First-principles data

rearranged form of bare β-Ga2O3(010), recoil ejection of O from the surface, kick 50° from the outward normal at a random open azimuth to the O atom, which has 2 O-Ga bonds to the surface and is outermost, 1.37 nm² cell at 0 K, one trajectory after a recoil of 9.368 eV by r2SCAN molecular dynamics => sphere-integrated magnetic moment on the O after 7.97 fs 0.00 μ_B, sphere-integrated magnetic moment on the O after 17.2 fs 0.68 μ_B, sphere-integrated magnetic moment on the O after 27.83 fs 1.02 μ_B, sphere-integrated magnetic moment on the O after 43.35 fs 1.28 μ_B, sphere-integrated magnetic moment on the O after 66.94 fs 1.46 μ_B
one H atom filling a single Zr vacancy 4.6 Å beneath the Si-terminated (021) facet of ZrSi2, axes c < a < b, H sits at the side of the vacancy, whose formation is included by RPBE on rescaled rev-vdW-DF2 geometries (remark: the same calculation in rev-vdW-DF2 missed its lab check on pure metals) => substitution energy E_sub, H on Zr site, μ_H = ½ μ(H2, gas), μ_Zr = μ(bulk Zr) 4.45 eV
CO adsorbed on Ti5Si3(0001) exposing both Si and Ti atoms by optB88-vdW//rev-vdW-DF2 (remark: the same calculation in rev-vdW-DF2 missed its lab check; the program warned about an electronic state) => binding energy to the surface (negative if bound) -2.53 eV, formation energy referenced to gas-phase CH4, H2O and H2 0.10 eV
pre-reaction complex of the gas-phase oxidative addition Pt(CH3)2 + HBr → PtH(CH3)2Br, 2S+1 = 1 by ωB97X-D3(BJ) => S − ΣS(free reactants) at 298 K, 1 bar -118.8 J/(mol K), Hirshfeld fragment charge (first reactant) -0.17 e
α-cristobalite SiO2(101) with 4.9 single silanols per nm², band of the O-H stretch of hydrogen-bonded OH bonded to Si (the higher in wavenumber of 2 such; one mode per cell) at the reacting site before the step Sn-O-H* + HfCl4 → Sn-O-HfCl3* + HCl (earlier: SnCl4 binds at O-H and loses Cl as HCl, then H2O replaces the grafted group's Cl with OH, releasing HCl (three times)), 1.6 nm² cell by PBEsol (remark: not checked against measurements; rough, from few k-points) => IR intensity per cell summed over both in-plane directions 1200 km/mol
AlN (0001) face with adsorbed fluorine (F/top-layer Al atomic ratio = 0.75), surface Al atom (bonded to 3 N, and to C of the adsorbate; 1.7 Å below the adsorbate-free surface's top heavy atom; Al-N 1.88 Å, Al-adsorbate C 2.13 Å) beside intact adsorbed GaMe3, 1.00 nm⁻² coverage by PBEsol ΔSCF on r2SCAN+rVV10 geometries (remark: its lab check passed, but had no case like this; the slab has an unscreened polarization field; the slab's own field lowers the top's lines by roughly 0.55 eV against the substrate's; at best metastable, as a reacted form is lower; a bond of the surface opens) => EB(Al 2p3/2) − EB(substrate Al 2p3/2) 0.32 eV
fluorinated MgO(111), with 13.1 F per nm², reaction MgCl* + F* → Mg vacancy + MgFCl(g) at a top Mg atom (originally bonded to 3 O and 3 F), 1.22 nm² surface cell by RPBE//r2SCAN+rVV10 (remark: not checked against measurements) => ΔE_des of the etch product 4.00 eV
surface-hydroxylated m-HfO2(001) (7.6 OH_br/nm²), O atom (bonded to Mo; accepting an H bond from O) of intact adsorbed MoO2Cl2, 0.95 nm⁻² coverage by HSE06 ΔSCF on r2SCAN+rVV10 geometries (remark: its lab check passed, but had no case like this) => O 1s binding energy (referenced to the vacuum level of the adsorbate-free surface, calibrated to one measured line) 536.67 eV, EB(O 1s) − EB(substrate O 1s) 1.36 eV
interstitial fluorine in low-density amorphous InGaZnO4 (5.53 g/cm³), averaged across sites by DD-PBE0 + transition-state theory with r2SCAN prefactors (remark: a learned potential made the glass; not checked against measurements; a lower hop is often missed; one hop doesn't show how mobile it is) => log10 of the lowest-barrier hop rate per second, charge -1, F moving to another site, at 100 °C -2.2, log10 of the lowest-barrier hop rate per second, charge -1, F moving to another site, at 250 °C 2.1, log10 of the lowest-barrier hop rate per second, charge -1, F moving to another site, at 400 °C 4.5
bare Pd(111), N atom (in C6H18N3Ti; bonded to 2 C and Ti, and to Pd of the surface; one of 2 alike) of the adsorbed product of the step Ti(NMe2)4 → Ti(NMe2)3* + NMe2*, coverage 0.95 per nm² by r2SCAN ΔSCF on r2SCAN+rVV10 geometries (remark: not checked against measurements; the product may have lower forms) => N 1s binding energy shift with respect to N bound to 2 C and one Ti in gas-phase TDMAT (work function of the adsorbate-free surface added) 0.53 eV, initial-state part of the N 1s shift (relative to N bonded to 2 C and Ti in gaseous Ti(NMe2)4, after adding the adsorbate-free surface's work function) 2.94 eV, final-state (screening) part of the N 1s shift (relative to N bonded to 2 C and Ti in gaseous Ti(NMe2)4, after adding the adsorbate-free surface's work function) -2.41 eV
cubic BAs, beryllium dopant on a boron site adjacent to an arsenic-on-boron antisite, minimum-energy configuration at every charge state by HSE06 (remark: not checked against measurements) => lowest eigenvalue of the elastic dipole tensor in charge state 0 (positive for lattice expansion) 17.7 eV, intermediate principal elastic dipole component, charge 0 (sign convention: positive = expansive) 21.8 eV, largest principal value of the elastic dipole tensor in charge state 0 (positive for lattice expansion) 21.9 eV
gas-phase dissociation TeH(NEt2)⁻ (in loosely held pieces) → TeH + NEt2⁻ by ωB97M-V//ωB97X-D3(BJ) (remark: not checked against measurements) => ΔE_diss(0 K) 1.66 eV
amorphous In-Zn-O with In:Zn = 1:2, Zn atom (bonded to 4 O; 3.08 Å from the defect) at an O vacancy holding two H (charge 0; as two H on metals; the missing O was bonded to 1 In and 3 Zn; nearest metals Zn at 1.8 Å, In at 1.8 Å, Zn at 2.2 Å, Zn at 2.7 Å and In at 3.2 Å) by LAK on r2SCAN geometries (remark: such values missed their lab check; a learned potential made the glass) => electric quadrupole interaction constant C_Q(⁶⁷Zn) 11.8 MHz
glassy TiSi2O6, one Kr atom, at one cell's bottleneck, in a ring of 2 Ti, 4 Si and 6 O atoms, centred 1.86 Å from the nearest atom of the undisturbed glass, closest contact Kr to O 2.73 Å by r2SCAN on r2SCAN+rVV10 geometries (remark: not checked against measurements; a learned potential made the glass) => activation energy for permeation, from the gas phase to the top of the easiest path through the glass 2.29 eV, migration barrier from the lowest-energy site to the highest saddle point on the most favorable path through the glass 2.30 eV
In-As bond breaking by HF(aq) in InAs modeled as an In(OH)2(H2O)-AsH2 cluster, +1 explicit H₂O, etchant 1 mol/L, metal coordinates the incoming group first by ωB97M-V/SMD//B3LYP-D4 (remark: this method missed its lab check; includes the metal's uptake of water; the metal may hold too few waters) => free energy of the product complex with respect to the isolated reactants at 25 °C 21.2 kJ/mol
amorphous multicomponent oxide with In, Ga and Zn cations in a mole ratio of 1:4:1, O atom (neighbours Zn at 1.88 Å (which has 4 O), Ga at 1.89 Å (5 O), Zn at 1.99 Å (4 O), Ga at 2.15 Å (5 O)), defect-free, melt-quenched sample 7, broadened by 1 eV, energy scale aligned to the experimental peak of ZnO by r2SCAN with a full core hole (remark: not checked against measurements; a learned potential made the glass) => O K-edge XAS peak cross-section (1st of 3 peaks) 0.91 Mb, peak absorption cross section at the oxygen K edge (2nd peak out of 3) 1.07 Mb, σ_abs at the 3rd of 3 O K-edge peaks 0.54 Mb
cubic GaAs, vacancy on the arsenic sublattice adjacent to a carbon dopant on an arsenic site, charge -1, spin 1/2, about C1 symmetry, nucleus: Ga with 3 As at 2.50 to 2.61 Å and 1 Ga at 2.84 Å, 3.56 Å from the atom with the most spin by r2SCAN on HSE06 geometries (remark: this charge is never the stable one; the isotropic part lacks core polarization; in a test radical the isotropic part was over 25% off the all-electron value) => ⁶⁹Ga isotropic hyperfine coupling 284 MHz, ⁶⁹Ga anisotropic hyperfine parameter b (A∥ = a + 2b) 10.2 MHz
Ga(CH3)3/NiO(100) (clean surface), molecular adsorption, coverage 0.73 nm⁻² by rev-vdW-DF2//r2SCAN+rVV10 (remark: not checked against measurements; no Hubbard U) => ΔE_ads (negative means binding) -1.22 eV
MgAl2O4 (space group Fd-3m), (1 1 1) slab, spinel structure, 18.7 Å slab, relaxed in the 1×1 cell, a corrugated cut whose sides interlock by 0.65 Å, with Mg outermost on one side and O on the other, on the side cut with O outermost, for the O atom 2.04 Å below the outermost atom by r2SCAN (remark: may depend on the slab's thickness) => outward displacement from the ideal bulk position 0.19 Å, lateral displacement relative to the bulk-terminated position 0.08 Å, Bader charge -1.68 e, minimum O-Al distance 1.84 Å, local magnetic moment 0.00 μ_B
zinc blende SiC, aluminum dopant on a silicon site adjacent to an aluminum dopant on a silicon site, 3C polytype, charge -1, spin 1/2, about C2v symmetry, nucleus: Si with 4 C at 1.83 to 1.89 Å, 1.83 Å from the atom with the most spin, mean of 2 alike by PBEsol on HSE06 geometries (remark: the isotropic part lacks core polarization) => isotropic hyperfine constant a(²⁹Si) 12.3 MHz, ²⁹Si dipolar hyperfine coupling T (A∥ = a_iso + 2T) 0.04 MHz
zinc-blende ZnS (space group F-43m), Na on Zn's site next to Na on Zn's site, charge 0, atom: Na with 6 S at 2.59 to 3.24 Å and 3 Zn at 2.90 to 3.00 Å, part of the defect by PBEsol ΔSCF on r2SCAN geometries (remark: such values missed their lab check, which had only other elements) => Na 1s core-level shift with respect to Na_Zn in the -1 charge state 1.40 eV
HfZrO4 (space group Pc), Al on Hf's site next to Ta on Hf's site, polar orthorhombic phase, Hf and Zr in alternate (001) planes, charge +1, spin 1/2, about C1 symmetry, nucleus: Al with 6 O at 1.91 to 1.98 Å, part of the defect, 1.95 Å from the atom with the most spin by r2SCAN on HSE06 geometries (remark: the isotropic part lacks core polarization) => isotropic hyperfine parameter a for ²⁷Al -25.2 MHz, ²⁷Al dipolar hyperfine coupling b (A∥ = a_iso + 2b) 0.73 MHz
gas-phase ligand exchange Pt(CH3)2(cod) + SiH2Cl2 ⟶ PtH(CH3)(cod) + SiHCl2CH3, cod: 1,5-cyclooctadiene by transition-state theory with Eckart tunneling on PBE0-D3(BJ)//ωB97X-D3(BJ) (remark: not checked against measurements; part of the path wasn't followed, so the barrier may be higher) => log₁₀ of the rate coefficient in cm³ molecule⁻¹ s⁻¹ at 100 °C in the high-pressure limit -22.1, log₁₀ of the rate coefficient in cm³ molecule⁻¹ s⁻¹ at 200 °C in the high-pressure limit -20.9, log₁₀ of the rate coefficient in cm³ molecule⁻¹ s⁻¹ at 300 °C in the high-pressure limit -20.0, log₁₀ of the rate coefficient in cm³ molecule⁻¹ s⁻¹ at 400 °C in the high-pressure limit -19.4
Y,Mo-codoped polar orthorhombic HfO2 (Pca2₁) with 12.5% Y and 6.25% Mo on the cation sites, zero external stress, one Hf26Y4Mo2O64 SQS supercell, one domain, index 1 for the long axis and 3 for the polar axis, pointing along P relative to fluorite by r2SCAN+rVV10 (remark: not checked against measurements) => second-order elastic constant C44 87 GPa, second-order elastic constant C55 77 GPa, second-order elastic constant C66 116 GPa
hydroxylated monoclinic ZrO2(-111), with 4.5 bridging OH per nm², surface O atom (bonded to H and Zr; accepting an H bond from O; 0.4 Å above the adsorbate-free surface's top heavy atom) beside intact adsorbed MeSO3H, coverage 0.75 per nm² by PBEsol ΔSCF on r2SCAN+rVV10 geometries (remark: its lab check passed, but had no case like this; at best metastable, as a reacted form is lower; a bond of the surface opens) => O 1s binding energy (referenced to the vacuum level of the adsorbate-free surface, calibrated to one measured line) 535.46 eV, EB(O 1s) − EB(substrate O 1s) 0.63 eV
alpha-Al2O3, nickel interstitial, net magnetization 1 μB (q = +3), 2 μB (q = +2) by HISS (remark: such values missed their lab check) => relaxation energy in charge state +3, from the equilibrium geometry of charge state +2 1.49 eV, S (q = +3, from the q = +2 geometry) 19, ħω_eff, charge state q = +3, along the +3/+2 configuration coordinate 69 meV, relaxation energy in charge state +2, from the equilibrium geometry of charge state +3 1.64 eV, S (q = +2, from the q = +3 geometry) 22, ħω_eff, charge state q = +2, along the +3/+2 configuration coordinate 69 meV
magnesium-doped cubic BN (space group F-43m), 6.25% B-site substitution, 5.3×10²¹ cm⁻³, neutral dopants in a periodic supercell, undoped r2SCAN lattice parameters, without SOC by r2SCAN (remark: not checked against measurements) => depth of the Fermi level below the VBM (pristine host, same hole density, compensating jellium) 0.501 eV
VN (space group P-6m2), Mo migration by the interstitial mechanism by r2SCAN => Bader atomic charge of molybdenum in the transition-state configuration 0.95 e, magnetic moment of Mo at the transition state 0 μ_B, transition-state relaxation volume 24.4 Å^3, minimum Mo-N distance at the transition state 1.83 Å, minimum Mo-V distance at the transition state 2.10 Å
amorphous Ga-Zn-O with Ga:Zn = 2:1, Ga atom (bonded to 5 O; 3.32 Å from the defect) at an O vacancy holding one H (charge +1; as H on metal; the missing O was bonded to 2 Ga and 2 Zn; nearest metals Ga at 2.2 Å, Zn at 2.4 Å, Ga at 2.4 Å, Zn at 2.6 Å and Ga at 3.5 Å) by HSE06 on r2SCAN geometries (remark: such values missed their lab check; a learned potential made the glass) => NQCC C_Q for Ga-71 -12.4 MHz
bromellite (BeO), rhenium dopant on a beryllium site by DD-RSH-CAM (remark: spin-orbit coupling matters here, and is left out; less sure for a partly filled d or f shell; a charge may not be stable; the host's gap may be too wide) => double acceptor level (−/2−) above Ev 9.23 eV, double acceptor level (−/2−) below Ec 2.43 eV, triple acceptor level (2−/3−) above Ev 9.30 eV, triple acceptor level (2−/3−) below Ec 2.36 eV
the gas-phase protolysis VCl4 + HI → VCl3I + HCl by CCSD(T)//ωB97X-D3(BJ) (remark: the same calculation in ωB97M-V missed its lab check on transition metals' reaction enthalpies) => heat of reaction ΔH at 298 K -5.3 kJ/mol
reaction TiBr4(g) + 3 SiH3CH3(g) → TiSi(s) + 2 SiBr2(g) + 3 H2(g) + 3 CH4(g) by r2SCAN+rVV10//rev-vdW-DF2 (remark: this method missed its lab check, putting depositions too far uphill) => reaction energy without zero-point or thermal corrections 2.67 eV, Gibbs free energy of reaction at 200 °C and 1 bar partial pressure of each gas 0.41 eV, Gibbs free energy of reaction at 300 °C and 1 bar partial pressure of each gas -0.04 eV, Gibbs free energy of reaction at 400 °C and 1 bar partial pressure of each gas -0.50 eV